Computed values

| Formula | Symmetry | System | Functional | Remark | Result |
|---|---|---|---|---|---|
| rhombohedral Fe3 Y2 Zn1 | R-3m | - | GGA-PBEsol | - | lowest zone-centre optic mode frequency (negative when imaginary) 115.6 cm^-1 |
| orthorhombic B1 In3 P4 | Amm2 | - | GGA-PBEsol | - | lowest zone-centre optic mode frequency (negative when imaginary) 39.22 cm^-1 |
| monoclinic In1 N4 Sc3 | C2/m | - | r²SCAN | - | lowest zone-centre optic mode frequency (negative when imaginary) 137.8 cm^-1; lattice thermal conductivity at 300 K, averaged over x, y and z 13.80 W m-1 K-1; isotopically pure lattice thermal conductivity κ<sub>pure</sub> at 300 K, averaged over x, y and z 13.81 W m-1 K-1 |
| tetragonal Au1 Ni1 | P4/nmm | at 2 GPa | EAM (force field) | doubtful: it relaxed to a cell whose proportions differ from the given one's by over 8% | lowest zone-centre optic mode frequency (negative when imaginary) 79.31 cm^-1 |
| monoclinic In2 Li2 Se3 Te1 | C2 | - | r²SCAN | - | lowest zone-centre optic mode frequency (negative when imaginary) 58.58 cm^-1; mean high-frequency relative permittivity 5.670; long-wavelength refractive index n<sub>∞</sub> averaged over polarisation directions 2.381 |
| orthorhombic O1 S8 W3 | Cmmm | - | r²SCAN | - | lowest zone-centre optic mode frequency (negative when imaginary) -496.1 cm^-1 |
| orthorhombic Ge2 Si1 Sn1 | Pmm2 | - | GGA-PBEsol | - | lowest zone-centre optic mode frequency (negative when imaginary) 65.74 cm^-1; lattice thermal conductivity at 300 K, averaged over x, y and z 35.37 W m-1 K-1; isotopically pure lattice thermal conductivity κ<sub>pure</sub> at 300 K, averaged over x, y and z 38.88 W m-1 K-1 |
| α-PbO<sub>2</sub> | Pbcn | - | GAM | - | lowest zone-centre optic mode frequency (negative when imaginary) 78.67 cm^-1 |